When BaIr4S8 (C2/m) is calculated with r2SCAN, the gap slope with pressure is 32.0 meV/GPa, the calculated gap slope with log volume is -3.75 eV, the calculated least direct gap slope with log volume is -2.97 eV and the hydrostatic bulk modulus is 117 GPa.

When W<sub>5</sub>P<sub>4</sub> (I4/m, #87) is calculated with r2SCAN, the mean Bader basin volume (W) is 14.2 Å³ and the mean Bader basin volume (P) is 17.6 Å³.

We ran r2SCAN on IrAu<sub>2</sub>Zn<sub>3</sub> (Cmmm, #65) and found that its absorption of a small sphere in water (400 to 700 nm) is 21 μm²/μm³ and its absorption of a small sphere in water (700 to 1350 nm) is 4.2 μm²/μm³.

We ran r2SCAN on Sc<sub>8</sub>CoSn<sub>2</sub> (Immm, #71) and found that its calculated band gap with spin-orbit coupling is 0.00 eV.

We ran r2SCAN on Ge2ON2 (Imm2) and found that its electrons per atom (filled shells, Ge 4s) is 0.8, its band centre from the valence band top (filled shells, Ge 4s) is -9.53 eV, its electrons per atom (filled shells, Ge 4p) is 1.1, its band centre from the valence band top (filled shells, Ge 4p) is -4.33 eV, its electrons per atom (filled shells, O 2p) is 5.0 and its band centre from the valence band top (filled shells, O 2p) is -2.76 eV.

We ran r2SCAN on SrAgGa (P6<sub>3</sub>/mmc, #194) and found that its reflectance (450 nm) is 63 %, its reflectance (550 nm) is 64 %, its reflectance (633 nm) is 67 % and its reflectance (650 nm) is 67 %.

We ran r2SCAN on V<sub>2</sub>Mo<sub>3</sub>Cr (Cmmm, #65) and found that its permittivity at 633 nm (ε1) is -0.74 and its permittivity at 633 nm (ε2) is 32.

We ran r2SCAN on CuAu5In2 (Pbam) and found that its absorption of a small sphere in water (400 to 700 nm) is 20 μm²/μm³ and its absorption of a small sphere in water (700 to 1350 nm) is 2.6 μm²/μm³.

We ran r2SCAN on Sr2CaPt4Zn3 (P-4m2) and found that its plasma frequency is 3.79 eV, its rms Fermi velocity is 5.18 ×10⁵ m/s, its resistivity times mean free path is 21.7 ×10⁻¹⁶ Ω m², its lowest plasma frequency is 3.76 eV, its highest plasma frequency is 3.85 eV and its resistivity times mean free path along best axis is 19.8 ×10⁻¹⁶ Ω m².

When MgV<sub>4</sub>Ir<sub>5</sub> (P4/mmm, #123) is calculated with r2SCAN, the permittivity at 633 nm (ε1) is 2.8 and the permittivity at 633 nm (ε2) is 32.

When La<sub>2</sub>PdGa<sub>3</sub> (P6<sub>3</sub>/mmc, #194) is calculated with r2SCAN, the interband ε2 (0.5 eV) is 57, the interband ε2 (0.75 eV) is 46, the interband ε2 (1 eV) is 40, the interband ε2 (1.25 eV) is 31, the interband ε2 (1.5 eV) is 27 and the interband ε2 (2 eV) is 30.

We ran r2SCAN+U+rVV10 shifted to the HSE06 gap on K2MoI4Cl2 (C2/m) and found that its refractive index at 589 nm (at 57° from c) is 1.79, its refractive index at 589 nm (along b) is 2.09 and its refractive index at 589 nm (at 17° from a) is 2.17.

When C<sub>8</sub>H<sub>16</sub>N<sub>2</sub>O<sub>6</sub>S (C2/c, #15) is calculated with HSE06, the calculated least direct gap is 4.26 eV and the calculated band gap with spin-orbit coupling is 4.26 eV.

We ran r2SCAN shifted to the HSE06 gap on Pr<sub>2</sub>(CN<sub>2</sub>)NBr (Cmmm, #65) and found that its refractive index at 589 nm (along a) is 2.29, its refractive index at 589 nm (along b) is 2.38 and its refractive index at 589 nm (along c) is 2.27.

We ran r2SCAN+rVV10 on (C<sub>10</sub>H<sub>10</sub>N<sub>2</sub>I)(PF<sub>6</sub>) (C2/m, #12) and found that its gap slope with pressure is -65.3 meV/GPa, its calculated gap slope with log volume is 0.72 eV, its calculated least direct gap slope with log volume is 0.71 eV and its hydrostatic bulk modulus is 11.1 GPa.

When K<sub>2</sub>Pd<sub>3</sub>Se<sub>4</sub> (Fddd, #70) is calculated with r2SCAN+rVV10 shifted to the HSE06 gap, the refractive index at 589 nm (along a) is 3.53, the refractive index at 589 nm (along b) is 3.60 and the refractive index at 589 nm (along c) is 4.23.

We ran r2SCAN on LaPdAg<sub>4</sub> (F-43m, #216) and found that its plasma frequency is 4.15 eV, its rms Fermi velocity is 4.32 ×10⁵ m/s and its resistivity times mean free path is 14.6 ×10⁻¹⁶ Ω m².

We ran r2SCAN on K<sub>3</sub>Hg<sub>2</sub>Cl<sub>2</sub>F<sub>5</sub> (I4/mmm, #139) and found that its distance to the next valence band is 0.22 eV.

When ordered W<sub>0.5</sub>Mo<sub>0.5</sub> (Imma, #74) is calculated with r2SCAN, the colour CIELAB (L*) is 80, the colour CIELAB (a*) is 0.00, the colour CIELAB (b*) is 1 and the colour CIELAB (C*) is 1.

When Pd<sub>5</sub>PtIn<sub>6</sub> (Cmmm, #65) is calculated with r2SCAN, the colour CIELAB (L*) is 72, the colour CIELAB (a*) is 2, the colour CIELAB (b*) is 1 and the colour CIELAB (C*) is 2.

We ran r2SCAN on HfVFe (Imma) and found that its volume is 15.3 Å³ per atom.

When YbCuGe (P6<sub>3</sub>/mmc, #194) is calculated with r2SCAN, the field gradient Vzz (Cu) is 5.36 ×10²¹ V/m², the field gradient's asymmetry (Cu) is 0.01, the quadrupole coupling size (Cu) is 28.5 MHz, the highest NQR line (Cu) is 14.3 MHz, the field gradient Vzz (Ge) is 2.30 ×10²¹ V/m² and the field gradient's asymmetry (Ge) is 0.03.

We ran r2SCAN on NaPb<sub>2</sub>RhO<sub>6</sub> (R3, #146) and found that its states at Fermi level with spin-orbit coupling is 0.21 per eV per atom.

We ran r2SCAN on NiRh<sub>6</sub>Ir<sub>5</sub> (Cmmm, #65) and found that its plasma frequency is 5.83 eV, its rms Fermi velocity is 4.19 ×10⁵ m/s, its resistivity times mean free path is 6.73 ×10⁻¹⁶ Ω m², its lowest plasma frequency is 5.77 eV, its highest plasma frequency is 5.89 eV and its resistivity times mean free path along best axis is 6.70 ×10⁻¹⁶ Ω m².

We ran r2SCAN on Y4MgRh2Cu (P4/mmm) and found that its energy of formation is -0.48 eV per atom.

When orthorhombic Na<sub>2</sub>Fe(PO<sub>4</sub>)F is calculated with r2SCAN+U, the net moment is 0.44 μB per atom.

We ran r2SCAN+U on Rb<sub>3</sub>AgNi<sub>2</sub>F<sub>9</sub> (C2/m, #12) and found that its mean Bader charge (Rb) is 0.91 e, its mean Bader charge (Ag) is 1.21 e, its mean Bader charge (Ni) is 1.51 e and its mean Bader charge (F) is -0.77 e.

When YPdAs (P63/mmc) is calculated with r2SCAN, the energy of formation is -1.29 eV per atom.

When Sc<sub>6</sub>AuAl<sub>3</sub> (P2<sub>1</sub>/m, #11) is calculated with r2SCAN, the magnetisation is 0.061 T and the spin polarisation at Fermi level is 8 %.

We ran HSE06 on BiPdCl<sub>6</sub> (C2/m, #12) and found that its calculated band gap is 1.15 eV.

When ScIr<sub>5</sub>Al<sub>4</sub> (P4/mmm, #123) is calculated with r2SCAN, the mean Bader basin volume (Sc) is 9.7 Å³, the mean Bader basin volume (Ir) is 22.9 Å³ and the mean Bader basin volume (Al) is 4.2 Å³.

We ran r2SCAN+rVV10 on C18H32MnN2O8P2 (P-1) and found that its volume is 8.8 Å³ per atom.